Calculated properties

Calculations on the gas-phase silylation BCl3 + SiH2Cl2 → BCl2SiHCl2 + HCl with ωB97M-V//ωB97X-D3(BJ) yield an Eckart tunnelling correction κ for the highest-energy TS at 100 °C of 1.8, an Eckart tunnelling correction κ for the highest-energy TS at 200 °C of 1.4, an Eckart tunnelling correction κ for the highest-energy TS at 300 °C of 1.3 and an Eckart tunnelling correction κ for the highest-energy TS at 400 °C of 1.2.

With ωB97M-V//ωB97X-D3(BJ), we obtain for the gas-phase abstraction Mo(N(CH3)2)4 + H → Mo(CH3NCH2)(N(CH3)2)3 + H2 an Eckart tunnelling correction κ for the highest-energy TS at 100 °C of 1, an Eckart tunnelling correction κ for the highest-energy TS at 200 °C of 1, an Eckart tunnelling correction κ for the highest-energy TS at 300 °C of 1 and an Eckart tunnelling correction κ for the highest-energy TS at 400 °C of 1.